formula  space group  functional  energy of formation [eV per atom]
orthorhombic Pb₂SnS₃ (lead tin sulfide)  Immm  PET-MAD-S 1.6 (machine-learned potential)  -0.61
In2B3As2Sb3  Imm2  PBEsol  0.34